Q: What does rev-vdW-DF2 give for the band of the symmetric N-H stretch of hydrogen-bonded NH2 bonded to Hf and Si (one mode per cell) at the reacting site before the step N-HfCl3* + NH3 → N-HfCl2(NH2)* + HCl (earlier: HfCl4 binds at N-H and loses Cl as HCl) on β-Si3N4(0001) with 6.0 NH2 and 6.0 NH per nm² (1.5 nm² cell)?
A: The d_avg of the bonds involved in the stretching mode is 1.031 angstrom.

Task: estimate the r2SCAN+rVV10 result for the band of the antisymmetric C-H stretch of CH3 bonded to O (the higher in wavenumber of 2 such; 2 modes per cell) at the reacting site after the step Si-H* + Si(nPr)(OMe)3 → Si-Si(nPr)(OMe)2* + MeOH on Si(100)-(2×1), with one H on each dimer atom (1.2 nm² cell) (remark: the product may have lower forms).
Answer: d_avg of the bonds involved in the stretching mode 1.092 angstrom and longitudinal Cartesian force constant between the bonded atoms 30.0 eV/Å²

Q: What does PBEsol give for the band of the Ge-Si stretch of SiH3 bonded to Ge (one mode per cell) at the reacting site after the step SiH4(g) → SiH3* + H* (at two bonded surface atoms (bare Ge and bare Ge)) on otherwise H-saturated Ge(110) surface (1.4 nm² supercell) (remark: the product may have lower forms)?
A: The d_avg of the bonds involved in the stretching mode is 2.390 angstrom.

Q: What does rev-vdW-DF2 give for the band of the Si-H stretch of SiH bonded to two Cl and O (one mode per cell) at the reacting site after the step O-H* + SiHCl3 → O-SiHCl2* + HCl on OH-terminated amorphous SiO₂ (4.1 OH nm⁻²) (1.5 nm² supercell) (remark: one small patch, and a learned potential made the glass; the product may have lower forms)?
A: The d_avg of the bonds involved in the stretching mode is 1.473 angstrom.

Q: What does r2SCAN+rVV10 give for the band of the symmetric Si-C stretch of CH3 bonded to Si (one mode per cell) at the reacting site after the step O-H* + SiMe3Cl → O-SiMe3* + HCl on hydroxylated monoclinic HfO2(-111), with 2.3 terminal OH and 2.3 bridging OH per nm² (1.3 nm² cell) (remark: the product may have lower forms)?
A: The d_avg of the bonds involved in the stretching mode is 1.872 angstrom and the longitudinal Cartesian force constant between the bonded atoms is 14.4 eV/Å².

Q: What does r2SCAN+rVV10 give for the band of the antisymmetric N-C stretch of CH3 bonded to N (mixed with the bend of OH bonded to two Al; rock of CH3 bonded to N; one mode per cell) at the reacting site after the step O-H* + SiMe2(NMe2)2 → O-SiMe2(NMe2)* + HNMe2 on hydroxylated α-Al₂O₃(0001) with a bridging OH density of 15.3 nm⁻² (1.4 nm² supercell) (remark: the product may have lower forms)?
A: The d_avg of the bonds involved in the stretching mode is 1.456 angstrom, the longitudinal Cartesian force constant between the bonded atoms is 20.2 eV/Å² and the relative weight of the specified vibration in the band is 30 %.

Task: estimate the r2SCAN+rVV10 result for the band of the symmetric Si-C stretch of CH3 bonded to Si (one mode per cell) at the reacting site after the step Si-H* + SiMe3(NMe2) → Si-SiMe3* + HNMe2 on H-passivated Si₀.₅Ge₀.₅(100)-2×1 surface with one H atom per dimer atom (1.2 nm² supercell) (remark: one random arrangement of the alloy; the product may have lower forms).
Answer: d_avg of the bonds involved in the stretching mode 1.873 angstrom, longitudinal Cartesian force constant between the bonded atoms 14.1 eV/Å² and relative weight of the specified vibration in the band 78 %